crystal & symmetry & system & functional & cell volume per atom [A^3/atom] \\
\hline
ordered Ta1.5Nb0.5O5 & Pmm2 & +1% (001) biaxial strain & PET-MAD-S 1.6 (machine-learned potential) & 13 \\
PbSiCSe & R3m & 2 GPa & PET-MAD-S 1.6 (machine-learned potential) & 22 \\